Computed values

a Si dangling bond (backed by two Si and one O) with added SH near the interface of HfO2/SiO2 on Si(001), 0.5 Å into the Si from interface 4, the lower (001) face of Si against SiO2 by HSE06 (remark: one site in one model; the site was built around H, so may be tight; a lower structure may be missing; its depth differs with its charge; not checked against measurements) => passivation reaction energy (negative if exothermic) exchanging atoms with orthorhombic S8 and H2 molecules (Fermi level at mid-gap of Si) -2.08 eV, ΔE_pass (from H2S, 1/2 H2 released, EF at Si midgap, negative if exothermic) -1.66 eV